Calculated properties

aqueous conversion of [CrO3(C2H4O2)] (tetrahedral, singlet, ligand bound by 1 carboxyl O, protonated at carboxyl O) to [CrO2(C2H3O2)(OH)] (tetrahedral, singlet, ligand bound by 1 carboxyl O), balanced by liquid water; ligand, in any protonation state: acetate
functional: LC-ωPBE-D3(BJ)/SMD//B3LYP-D4 with no outer waters
remark: not checked against measurements
standard Gibbs energy change at 25 °C: 5.4 kJ mol⁻¹

aqueous conversion of [Zr(C2H4NO2)(OH)2(H2O)3]⁺ (pentagonal bipyramidal, singlet, ligand bound by 1 amine N and 1 carboxyl O) to [Zr(C2H5NO2)(OH)3(H2O)]⁺ (octahedral, singlet, ligand bound by 2 carboxyl O, protonated at amine N), balanced by liquid water; ligand, in any protonation state: glycinate
functional: ωB97M-V/SMD//B3LYP-D4 with no outer waters
remark: not checked against measurements
standard Gibbs energy change at 25 °C: 5.8 kJ mol⁻¹

the aqueous conversion of [Ni(NH3)2(H2O)4]³⁺ (octahedral, doublet) to [Ni(NH3)2(H2O)4]³⁺ (octahedral, quartet)
functional: ωB97M-V/SMD//B3LYP-D4 with no outer waters
remark: not checked against measurements
standard Gibbs energy change at 25 °C: 83.7 kJ mol⁻¹

aqueous conversion of [V(C2H6O7P2)(H2O)4]⁺ (octahedral, triplet, ligand bound by 2 phosphoryl O, protonated at alcohol O and phosphoryl O ×2) to [V(C2H6O7P2)(H2O)5]⁺ (octahedral, triplet, ligand bound by 1 phosphoryl O, protonated at alcohol O and phosphoryl O ×2), balanced by liquid water; ligand, in any protonation state: 1-hydroxyethane-1,1-diphosphonate
functional: LC-ωPBE-D3(BJ)/SMD//B3LYP-D4 with no outer waters
remark: not checked against measurements
standard Gibbs energy change at 25 °C: 25.7 kJ mol⁻¹

the aqueous conversion of [Ga(C3H4N2)2(OH)(H2O)3]²⁺ (octahedral, singlet, ligand bound by 2 ring N, protonated at ring N ×2) to [Ga(C3H4N2)2(OH)(H2O)2]²⁺ (trigonal bipyramidal, singlet, ligand bound by 2 ring N, protonated at ring N ×2), balanced by liquid water; ligand, in any protonation state: imidazole
functional: LC-ωPBE-D3(BJ)/SMD//B3LYP-D4 with no outer waters
remark: not checked against measurements
standard Gibbs energy change at 25 °C: -4.9 kJ mol⁻¹

the aqueous conversion of [Cd(C3H3O4)(H2O)5]⁺ (octahedral, singlet, ligand bound by 1 carboxyl O, protonated at carboxyl O) to [Cd(C3H3O4)(H2O)6]⁺ (pentagonal bipyramidal, singlet, ligand bound by 1 carboxyl O, protonated at carboxyl O), balanced by liquid water; ligand, in any protonation state: malonate
functional: ωB97M-V/SMD//B3LYP-D4 with no outer waters
remark: not checked against measurements
standard Gibbs energy change at 25 °C: 16.8 kJ mol⁻¹

aqueous conversion of [CoBr2(H2O)4] (octahedral, quartet) to [CoBr2(H2O)3] (trigonal bipyramidal, quartet), atom balance closed with H2O(liq)
functional: LC-ωPBE-D3(BJ)/SMD//B3LYP-D4 with no outer waters
remark: not checked against measurements
standard Gibbs energy change at 25 °C: -6.3 kJ mol⁻¹

aqueous conversion of [Fe(C7H4O3)(H2O)4]⁺ (octahedral, sextet, ligand bound by 1 carboxyl O and 1 phenolic O) to [Fe(C7H5O3)(OH)(H2O)3]⁺ (octahedral, sextet, ligand bound by 2 carboxyl O, protonated at phenolic O), balanced by liquid water; ligand, in any protonation state: salicylate
functional: PBE0-D3(BJ)/SMD//B3LYP-D4 with no outer waters
remark: not checked against measurements
standard Gibbs energy change at 25 °C: 18.6 kJ mol⁻¹

aqueous conversion of [CeF2(OH)(H2O)5]⁺ (dodecahedral, singlet) to [CeF2(OH)(H2O)3]⁺ (octahedral, singlet), atom balance closed with H2O(liq)
functional: LC-ωPBE-D3(BJ)/SMD//B3LYP-D4 with no outer waters
remark: not checked against measurements
standard Gibbs energy change at 25 °C: -18.3 kJ mol⁻¹

aqueous conversion of [Co(C3H4N2)2(OH)(H2O)2]⁺ (trigonal bipyramidal, quartet, ligand bound by 2 ring N, protonated at ring N ×2) to [Co(C3H4N2)2(OH)(H2O)]⁺ (tetrahedral, quartet, ligand bound by 2 ring N, protonated at ring N ×2), balanced by liquid water; ligand, in any protonation state: imidazole
functional: r2SCAN-D4/SMD//B3LYP-D4 with no outer waters
remark: not checked against measurements
standard Gibbs energy change at 25 °C: -5.7 kJ mol⁻¹

aqueous conversion of [Mn(NO3)2(H2O)4] (pentagonal bipyramidal, sextet, ligand bound by 3 O) to [Mn(NO3)2(H2O)3] (pentagonal bipyramidal, sextet, ligand bound by 4 O), balanced by liquid water; ligand, in any protonation state: nitrate
functional: PBE0-D3(BJ)/SMD//B3LYP-D4 with no outer waters
remark: not checked against measurements
standard Gibbs energy change at 25 °C: -4.2 kJ mol⁻¹

the aqueous conversion of [Mo(C6H6O7)(OH)2(H2O)] (octahedral, triplet, ligand bound by 1 alcohol OH and 2 carboxyl O, protonated at carboxyl O and coordinated alcohol O) to [MoO(C6H6O7)(H2O)3] (octahedral, singlet, ligand bound by 1 alcohol O and 1 carboxyl O, protonated at carboxyl O ×2), balanced by liquid water; ligand, in any protonation state: citrate
functional: ωB97M-V/SMD//B3LYP-D4 with 12 explicit outer waters and a learned potential's vibrations
remark: not checked against measurements; unsure by about 10 kJ/mol
standard Gibbs energy change at 25 °C: 13.0 kJ mol⁻¹

the aqueous conversion of [Ru(CH2N5)(CH3N5)(OH)2(H2O)2] (octahedral, doublet, ligand bound by 2 ring N, protonated at ring N) to [Ru(CH2N5)2(OH)(H2O)3] (octahedral, doublet, ligand bound by 2 ring N), balanced by liquid water; ligand, in any protonation state: 5-aminotetrazolate
functional: ωB97M-V/SMD//B3LYP-D4 with 12 explicit outer waters and a learned potential's vibrations
remark: not checked against measurements; unsure by about 10 kJ/mol
standard Gibbs energy change at 25 °C: 17.0 kJ mol⁻¹

aqueous conversion of [TiF(OH)3(H2O)2]⁻ (distorted octahedral, doublet) to [TiF(OH)3]⁻ (tetrahedral, doublet), atom balance closed with H2O(liq)
functional: ωB97M-V/SMD//B3LYP-D4 with no outer waters
remark: not checked against measurements
standard Gibbs energy change at 25 °C: 6.5 kJ mol⁻¹

aqueous conversion of [Ge(C2H5NO2)(OH)(H2O)]⁺ (trigonal pyramidal, singlet, ligand bound by 1 carboxyl O, protonated at amine N) to [Ge(C2H4NO2)(H2O)2]⁺ (seesaw, singlet, ligand bound by 1 amine N and 1 carboxyl O), balanced by liquid water; ligand, in any protonation state: glycinate
functional: ωB97M-V/SMD//B3LYP-D4 with no outer waters
remark: not checked against measurements
standard Gibbs energy change at 25 °C: 4.2 kJ mol⁻¹

aqueous conversion of [VO(HPO4)(H2O)4] (distorted octahedral, doublet, ligand bound by 1 phosphoryl O, protonated at phosphoryl O) to [VO(HPO4)(H2O)2] (square pyramidal, doublet, ligand bound by 2 phosphoryl O, protonated at phosphoryl O), balanced by liquid water; ligand, in any protonation state: phosphate
functional: ωB97M-V/SMD//B3LYP-D4 with no outer waters
remark: not checked against measurements
standard Gibbs energy change at 25 °C: -5.8 kJ mol⁻¹

aqueous conversion of [In(C3H4N2)3(H2O)3]³⁺ (octahedral, singlet, ligand bound by 3 ring N, protonated at ring N ×3) to [In(C3H4N2)3(H2O)2]³⁺ (trigonal bipyramidal, singlet, ligand bound by 3 ring N, protonated at ring N ×3), balanced by liquid water; ligand, in any protonation state: imidazole
functional: r2SCAN-D4/SMD//B3LYP-D4 with no outer waters
remark: not checked against measurements
standard Gibbs energy change at 25 °C: 21.8 kJ mol⁻¹

the aqueous conversion of [Co(NO3)(OH)(H2O)4]⁺ (octahedral, singlet, ligand bound by 1 O) to [Co(NO3)(OH)(H2O)4]⁺ (octahedral, quintet, ligand bound by 1 O), ligand, in any protonation state: nitrate
functional: PBE0-D3(BJ)/SMD//B3LYP-D4 with no outer waters
remark: not checked against measurements; a closed shell was kept, though an open one is lower
standard Gibbs energy change at 25 °C: -28.9 kJ mol⁻¹

the aqueous conversion of [Ag(C2HO4)(H2O)2] (distorted T-shaped, singlet, ligand bound by 1 carboxyl O, protonated at carboxyl O) to [Ag(C2HO4)(H2O)] (linear, singlet, ligand bound by 1 carboxyl O, protonated at carboxyl O), balanced by liquid water; ligand, in any protonation state: oxalate
functional: ωB97M-V/SMD//B3LYP-D4 with no outer waters
remark: not checked against measurements
standard Gibbs energy change at 25 °C: -1.2 kJ mol⁻¹

aqueous conversion of [B(C2H3O2)2(OH)(H2O)] (tetrahedral, singlet, ligand bound by 2 carboxyl O) to [B(C2H3O2)2(OH)] (trigonal planar, singlet, ligand bound by 2 carboxyl O), balanced by liquid water; ligand, in any protonation state: acetate
functional: PBE0-D3(BJ)/SMD//B3LYP-D4 with no outer waters
remark: not checked against measurements
standard Gibbs energy change at 25 °C: 8.8 kJ mol⁻¹

aqueous conversion of [Ti(SO4)(H2O)5]⁺ (octahedral, doublet, ligand bound by 1 sulfuryl O) to [Ti(SO4)(H2O)4]⁺ (octahedral, doublet, ligand bound by 2 sulfuryl O), balanced by liquid water; ligand, in any protonation state: sulfate
functional: r2SCAN-D4/SMD//B3LYP-D4 with no outer waters
remark: not checked against measurements
standard Gibbs energy change at 25 °C: 14.6 kJ mol⁻¹

aqueous conversion of [WO3(C2H4O2)(H2O)]²⁻ (distorted octahedral, singlet, ligand bound by 2 alcohol O) to [WO3(C2H4O2)]²⁻ (trigonal bipyramidal, singlet, ligand bound by 2 alcohol O), balanced by liquid water; ligand, in any protonation state: ethylene glycol
functional: LC-ωPBE-D3(BJ)/SMD//B3LYP-D4 with no outer waters
remark: not checked against measurements
standard Gibbs energy change at 25 °C: -16.5 kJ mol⁻¹

aqueous conversion of [CrO2(C2O4)(H2O)] (distorted trigonal bipyramidal, singlet, ligand bound by 2 carboxyl O) to [CrO2(C2HO4)(OH)] (tetrahedral, singlet, ligand bound by 1 carboxyl O, protonated at carboxyl O), balanced by liquid water; ligand, in any protonation state: oxalate
functional: PBE0-D3(BJ)/SMD//B3LYP-D4 with no outer waters
remark: not checked against measurements
standard Gibbs energy change at 25 °C: -0.6 kJ mol⁻¹

aqueous conversion of [Ca(C5H7O2)(OH)(H2O)3] (distorted octahedral, singlet, ligand bound by 2 carbonyl O) to [Ca(C5H7O2)(OH)(H2O)4] (capped trigonal prismatic, singlet, ligand bound by 2 carbonyl O), balanced by liquid water; ligand, in any protonation state: acetylacetonate
functional: ωB97M-V/SMD//B3LYP-D4 with no outer waters
remark: not checked against measurements
standard Gibbs energy change at 25 °C: 8.3 kJ mol⁻¹